rhombohedral Y8PtSe3S4 (R-3m), neutral hydrogen interstitial, 32-atom simulation cell by HSE06 → density of electronic states g(E) within roughly 0.4 eV on either side of the Fermi level 0.352 states/eV per atom
TlMnSbI6 (P312), (11-20) surface, 15.0 Å film by HSE06 → surface energy σ 0.08 J m-2